r2SCAN meta-GGA predicts that Cu2HgS2Se2Si in Fmm2, No. 42 has a C11 of 108 GPa, a C12 of 37.3 GPa, a C13 of 61.2 GPa, a C22 of 134 GPa, a C23 of 58.4 GPa and a C33 of 90.3 GPa.

r²SCAN and HSE06 predicts that Gd3AlO6 in Cmc21 has a C44 of 61.6 GPa, a C55 of 54.2 GPa and a C66 of 49.8 GPa.

r2SCAN meta-GGA gives 14H-CSi a C11 of 523 GPa, a C12 of 111 GPa, a C13 of 52.1 GPa, a C33 of 576 GPa, a C44 of 175 GPa and a C14 of -0.1 GPa.

r²SCAN+rVV10 and r²SCAN predicts that Ba2InLaS5 in Cmc2_1, No. 36 has a C44 of 22.4 GPa, a C55 of 35.2 GPa and a C66 of 28.2 GPa.

r2SCAN meta-GGA gives Lu2MoO6 in I-42m a C11 of 182 GPa, a C12 of 128 GPa, a C13 of 111 GPa, a C33 of 237 GPa, a C44 of 40.9 GPa and a C66 of 99.8 GPa.

r²SCAN+rVV10 and r²SCAN predicts that AgZnInSe3 in Cm has a C44 of 20.5 GPa, a C55 of 17.7 GPa, a C66 of 11.6 GPa, a C15 of -1.6 GPa, a C25 of -5.1 GPa and a C35 of 7.0 GPa.

r2SCAN meta-GGA predicts that B4S7Sr in Pmn2_1, No. 31 has a C11 of 126 GPa, a C12 of 40.9 GPa, a C13 of 32.2 GPa, a C22 of 157 GPa, a C23 of 21.5 GPa and a C33 of 167 GPa.

r2SCAN meta-GGA gives LaO12Sc4Y3 in Pm, No. 6 a C46 of -3.6 GPa.

r2SCAN meta-GGA predicts that Al2GaN3 in Cc, No. 9 has a C44 of 108 GPa, a C55 of 108 GPa, a C66 of 145 GPa, a C15 of 52.8 GPa, a C25 of -52.8 GPa and a C35 of -0.6 GPa.

r²SCAN+U and HSE06 predicts that O24P6Ta3W in R3, No. 146 has a C15 of -3.4 GPa.

r²SCAN and HSE06 gives Cr4CuSe8V in F-43m, No. 216 a C11 of 114 GPa, a C12 of 62.3 GPa and a C44 of 37.6 GPa.

r2SCAN meta-GGA gives Ga3AlN4 in P-43m a C11 of 291 GPa, a C12 of 156 GPa and a C44 of 168 GPa.

r2SCAN meta-GGA predicts that MgAl2SnO6 in R3 has a C11 of 399 GPa, a C12 of 151 GPa, a C13 of 101 GPa, a C33 of 342 GPa, a C44 of 108 GPa and a C14 of 20.9 GPa.

r²SCAN+rVV10 and r²SCAN predicts that defect chalcopyrite Ga2Te4Zn has a C11 of 56.3 GPa, a C12 of 25.9 GPa, a C13 of 28.6 GPa, a C33 of 58.6 GPa, a C44 of 31.5 GPa and a C66 of 30.6 GPa.

r²SCAN+rVV10 and r²SCAN predicts that Mg2ZnTe3 in Cc has a C11 of 67.9 GPa, a C12 of 32.4 GPa, a C13 of 27.4 GPa, a C22 of 68.0 GPa, a C23 of 28.3 GPa and a C33 of 71.6 GPa.

PBEsol+U gives EuGe4In2Ir4 in I-42m, No. 121 a C11 of 260 GPa, a C12 of 63.8 GPa, a C13 of 111 GPa, a C33 of 242 GPa, a C44 of 97.6 GPa and a C66 of 66.3 GPa.

r²SCAN+rVV10 and r²SCAN predicts that ordered Mg0.5Cd0.5Se in I-42d, No. 122 has a C11 of 63.6 GPa, a C12 of 46.5 GPa, a C13 of 46.5 GPa, a C33 of 64.5 GPa, a C44 of 23.3 GPa and a C66 of 23.4 GPa.

r2SCAN meta-GGA gives Al14Mg3O24 in Cm, No. 8 a C46 of -31.0 GPa.

r²SCAN+rVV10 and r²SCAN gives ordered Mg0.125Cd0.875Te in F-43m, No. 216 a C11 of 52.8 GPa, a C12 of 37.1 GPa and a C44 of 19.2 GPa.

r2SCAN meta-GGA predicts that ordered BeGeAs1.5P0.5 in C2, No. 5 has a C11 of 161 GPa, a C12 of 48.9 GPa, a C13 of 31.9 GPa, a C22 of 141 GPa, a C23 of 50.8 GPa and a C33 of 158 GPa.

r2SCAN meta-GGA gives beta-Li3O4P a C11 of 134 GPa, a C12 of 57.5 GPa, a C13 of 44.3 GPa, a C22 of 139 GPa, a C23 of 37.0 GPa and a C33 of 145 GPa.

r²SCAN+rVV10 and r²SCAN gives ordered SnSe0.75S0.25 in Pm, No. 6 a C44 of 20.5 GPa, a C55 of 21.8 GPa, a C66 of 35.9 GPa, a C15 of 0.8 GPa, a C25 of 0.4 GPa and a C35 of 0.5 GPa.

r²SCAN+rVV10 and r²SCAN gives AsRb in P2_12_12_1, No. 19 a C44 of 6.8 GPa, a C55 of 13.5 GPa and a C66 of 4.5 GPa.

r2SCAN meta-GGA gives Cu6S8TaV in P-4m2, No. 115 a C11 of 78.9 GPa, a C12 of 37.3 GPa, a C13 of 17.2 GPa, a C33 of 99.2 GPa, a C44 of 20.7 GPa and a C66 of 40.9 GPa.